Computed values

Task: estimate the DFT (r2SCAN) result for trigonal PtAu₂Sn₆ in P3̄1m, trigonal.
Answer: width of hyperbolic range 0.00 eV and mean interband ε2 from 800 to 2500 nm 59

Q: What does DFT (r2SCAN) give for Y3PN5 in I4/mcm?
A: The width of hyperbolic range is 0.00 eV and the mean interband ε2 from 800 to 2500 nm is 4.7.